Simulation summary

formula & theory & result \\
\hline
TiNBr on ZnPS3 & r²SCAN+rVV10 with HSE06 band edges & conduction band lineup (TiNBr measured from ZnPS₃) -2.029 eV \\
ZrSSe on HfSe2 & r²SCAN+rVV10 with HSE06 band edges & conduction band lineup (ZrSSe measured from HfSe₂) -0.189 eV \\